* bixbyite In2O3 [Ia-3], H at an interstitial site paired with C at the O position, charge -1, atom: In with 1 C at 2.15 Å and 5 O at 2.20 to 2.28 Å, 2.2 Å from the defect: r2SCAN net Bader charge on In in the ground state 1.75 e, shift in the QTAIM atomic charge of In from its value in the defect-free crystal -0.18 e
* interstitial In in low-density vitreous SiO2, charge 0, mean over cells' lowest sites: r2SCAN (remark: the glass is a bond-switching model) Bader effective charge of In, positive for electron loss 0.15 e, net magnetic moment (spin) 1 Bohr magnetons
* Ru [P63/mmc], In replacing Ru at the I_2 fault, (0001) plane,: r2SCAN Q_Bader(In), site nearest the fault plane 0.55 e, shortest interatomic distance from In at the site adjacent to the fault plane (closest site) 2.759 Å, Bader charge on In in the bulk-like region far from the fault 0.58 e, shortest interatomic distance to In at a site far from the fault 2.723 Å, relaxation volume at a bulk-like site far from the fault plane 5.8 Å³
* InGaZnO4 [P2/m], interstitial Ga, Ga and Zn ordered in rows, charge +1, on the In site with 6 O at 2.15 to 2.21 Å: r2SCAN (remark: metastable, as the same atoms form a lower defect) net atomic charge from Bader analysis for one In atom 1.2 Å from the center of the defect 1.29 e, net atomic charge from Bader analysis for one Ga atom 1.2 Å from the center of the defect 1.45 e, 2-atom average of the O net atomic charge (Bader) at 2.3 Å from the defect center -1.30 e, net atomic charge from Bader analysis for one O atom 2.4 Å from the center of the defect -1.30 e, 2-atom average of the O net atomic charge (Bader) at 2.5 Å from the defect center -1.29 e, net atomic charge from Bader analysis for one O atom 2.6 Å from the center of the defect -1.30 e
* zinc-blende InP, interstitial In, charge +1, atom: In with 4 P at 2.69 to 2.70 Å and 6 In at 3.09 to 3.10 Å, part of the defect: r2SCAN net Bader charge on In in the ground state 0.41 e, shift in the QTAIM atomic charge of In from its value in the defect-free crystal -0.41 e
* single In atom on freestanding 1H-phase TaS2 monolayer with two S vacancies on opposite faces at nearest sites, where it lands: rev-vdW-DF2 Bader effective charge of In, positive for electron loss 0.53 e, In magnetic moment (Hirshfeld) 0.17 Bohr magnetons, net magnetic moment (spin) 1.68 Bohr magnetons, distance of closest approach between In and Ta atoms 3.42 Å
* CuAu-type InGaAs2, Sn at the In position, In and Ga in alternate (001) planes (the real alloy is mostly random), charge +1, atom: In with 4 As at 2.62 to 2.65 Å, 4.2 Å from the defect: r2SCAN net Bader charge on In in the ground state 0.71 e, shift in the QTAIM atomic charge of In from its value in the defect-free crystal 0.00 e
* In (single atom) / free-standing 1L h-BN with tetravacancy (1 N + 3 adjacent atoms missing), where it lands: r2SCAN+rVV10 Bader effective charge of In, positive for electron loss 1.63 e, In magnetic moment (Hirshfeld) 0.01 Bohr magnetons, net magnetic moment (spin) 1 Bohr magnetons, distance of closest approach between In and N atoms 2.22 Å
* In adatom on a free-standing 1H-MoSe2 monolayer containing a single top-layer Se vacancy, where it lands from below: r2SCAN+rVV10 Bader effective charge of In, positive for electron loss 0.66 e, In magnetic moment (Hirshfeld) 0.01 Bohr magnetons, net magnetic moment (spin) 1 Bohr magnetons, distance of closest approach between In and Se atoms 2.94 Å
* TiSi2 [Fddd], interstitial In (In_i) diffusion, axes a < b < c: r2SCAN Q_Bader(In), lowest-energy state -0.04 e, magnetic moment of In in the lowest-energy state 0.0 Bohr magnetons, ΔV_rel (ground state) 28.2 Å³, minimum In-Si distance in the ground state 2.63 Å, minimum In-Ti distance in the ground state 2.70 Å
* borosilicate glass (4 B : 15 Si) with a single In interstitial, charge +1, mean over cells: r2SCAN (remark: the glass is a bond-switching model) Bader charge of In in the initial state of the migration 0.93 e, M_tot at the migration IS 0 Bohr magnetons, shortest interatomic distance to In in the initial state of migration 2.70 Å, strain energy of the glass in the initial state of migration 0.26 eV